formula, symmetry, case, theory, result
B2 RuNb, "Pm-3m, No. 221", -, r2SCAN, density of states within about 0.2 eV of the Fermi energy 1.502 states/eV per atom; average electron speed at the Fermi level 3.230 10⁵ m/s
orthorhombic TaTiSiGe, "Pmn21, No. 31", -, LDA, density of states within about 0.2 eV of the Fermi energy 0.637 states/eV per atom
monoclinic Nb3HfSi3Ge, "Pm, No. 6", +1% uniaxial strain along [010], PBE, density of states within about 0.2 eV of the Fermi energy 0.575 states/eV per atom; E(ε) − E(0) 0.802 meV/atom; uniaxial stress (tension positive) 1.489 GPa
tetragonal RhLaAs, "I41md, No. 109", "+3% uniaxial strain along [110], other dimensions held", PW91, density of states within about 0.2 eV of the Fermi energy 0.580 states/eV per atom